DFT results

a-SiO2 slab with a surface OH concentration of 4.1 per nm², reaction (O)2BCl* + H2O → (O)2B(OH)* + HCl (co-reactant's ligand exchange; following O-H* + BCl3 → O-BCl2* + HCl and then O-H* + O-BCl2* → (O)2BCl* + HCl; the grafted B is bonded to two O of the surface), cell area 1.45 nm² / r2SCAN+rVV10 (remark: one patch of a glass that a learned potential made; charges from the smooth valence density) / Bader charge of the reacting B atom at the transition state: 2.37 e / Bader charge of the reacting Cl atom at the transition state: -0.68 e